DFT results

We ran DFT-r2SCAN on the Mg4In3 (001) surface (Immm) and found that its workfunction is 3.74 eV.
When PrZnSbO (P4/nmm) is calculated with DFT-r2SCAN, the B0 is 68 GPa.